Simulation summary

| formula | symmetry | system | theory | remark | result |
|---|---|---|---|---|---|
| Al3Cu2PdZr3 | #157 | neutral Cu antisite on the Al site (Cu_Al), supercell of 27 atoms | GGA-PBEsol | - | density of states within about 0.4 eV of the Fermi level 0.677 states/eV per atom |
| Cs5KBi2 | P-6m2 | - | PBEsol+D3(BJ) | - | calculated gap between filled and empty levels 0.000 eV |
| BiSc2SbSe6 | #8 | - | rev-vdW-DF2 | doubtful: it includes the strain energy of another functional's geometry | energy of mixing from ScBiSe3 and ScSbSe3 in the R3m structure -0.389 meV/atom |
| GaNiRuMg | #216 | - | r2SCAN meta-GGA | - | density of states within about 0.4 eV of the Fermi level 0.402 states/eV per atom |
| Hf5S2Se6Te2 | #156 | neutral O in an interstitial position (O_i), 45-atom supercell, elemental reference states | HSE06+D3(BJ) | doubtful: it includes the strain energy of another functional's geometry | defect formation energy -2.21 eV |
| CoPt2Ni3 | P-3m1 | (10-10) surface, 4.6 Å film | r2SCAN meta-GGA | - | density of states within about 0.2 eV of the Fermi level 0.978 states/eV per atom; spin polarisation near the Fermi level -64.21 %; largest spin moment on one atom 2.220 μB |
| CsSrBr3 | R3c | (11-20) surface, 16.7 Å film | MACE-MPA-0 (machine-learned potential) | doubtful | surface energy 0.19 J/m2 |
| SrHfO3 | R-3c | neutral Sr-on-Hf antisite, 40-atom cell | DFT-LDA | - | net spin moment of the cell 2 μB; largest spin moment on one atom 0.196 μB |
| AlGa2La4 | #166 | (10-11) surface plane, 13.3-Å-thick slab | r2SCAN+D3(BJ) | - | surface energy 1.03 J/m2 |
| Sr3AlO4F | I4/mcm | La substituting for Sr (10-fold site), 1 in 12 | DD-PBE0 | - | calculated gap between filled and empty levels 0.000 eV |
| In4CuAu | #123 | - | r2SCAN meta-GGA | - | lattice constant a 4.532 Å; lattice constant c 6.507 Å; density 8.945 g/cm³; mean distance to the nearest neighbour 2.759 Å; shortest distance between two atoms 2.743 Å |
| PbCa2Br6 | - | 2D form | HSE06 hybrid DFT | - | calculated widest gap near the Fermi level 4.503 eV; calculated gap between filled and empty levels 4.503 eV |
| La2FeZnC | P4/mmm | Ga substituting for Zn, 16.7% Ga | HSE06 hybrid DFT | - | density of states within about 0.4 eV of the Fermi level 0.548 states/eV per atom; spin polarisation near the Fermi level 9.47 %; net spin moment of the cell 12.83 μB; largest spin moment on one atom 2.786 μB |
| MoMg3N3 | #63 | (0 0 1) surface plane, 11.1-Å-thick slab | r2SCAN meta-GGA | - | mean distance to the nearest neighbour 2.003 Å; distance between the film's outermost nuclei 9.128 Å; shortest distance between two atoms 1.822 Å |
| Cr3W3Pt2 | R32 | - | r2SCAN meta-GGA | doubtful: it includes the strain energy of another functional's geometry | energy of formation 0.05 eV/atom |
| ZnMg3SeS2Te | #25 | - | GLLB-SC | - | calculated band gap 2.81 eV |
| Mo | - | substitutional Ce (Ce_Mo), 1-in-32 replacement | WC | doubtful | density of states within about 0.4 eV of the Fermi level 0.682 states/eV per atom |
| GaNi5Se2 | - | neutral Se vacancy defect (Vac_Se) in a sheet, supercell of 32 atoms | GGA-PBEsol | doubtful | work function 4.93 eV |
| GaSe2 | #2 | 2D form, 2-layer slab | rVV10 | - | electron affinity 4.39 eV |
| Pd6ScY3Mg2 | #107 | - | GGA-PBEsol | - | volume 18.6 Å³/atom |
| HgPd | #198 | (0 0 1) surface plane, 13.0-Å-thick slab | GGA-PBEsol | - | work function 4.58 eV |
| Pd2Te2SeS | P21 | - | DFT-LDA | - | density of states within about 0.4 eV of the Fermi level 0.435 states/eV per atom |
| CuAsF5 | #15 | - | rVV10 | not the ground state | largest spin moment on one atom 0.730 μB |
| IrNi2V3 | #12 | - | GGA-PBEsol | - | density of states within about 0.4 eV of the Fermi level 0.885 states/eV per atom; energy of mixing from VIr and VNi in the P4/mmm structure -26.88 meV/atom |